Computed values

Mn2CoNi in P4/mmm | WC | magnetic moment per atom: 2.2 μ_B/atom
TiTa2Si6 in C222, (001) face, t_film = 6.6 Å | WC (remark: doubtful: it includes the strain energy of another functional's geometry) | surface energy σ: 2.7 J/m²
Sn2GeSiO8 in Pm, Al substituting for Sn (site 2 of 2), 25% Al | DFT-PBEsol (remark: doubtful) | net spin magnetic moment per cell: 0.040 μ_B | largest local spin magnetic moment μ_spin: 0.012 μ_B
Ga2PAs in P3m1, (11-20) surface, 7.8 Å film | DFT-PBEsol | VBM depth below vacuum: 5.4 eV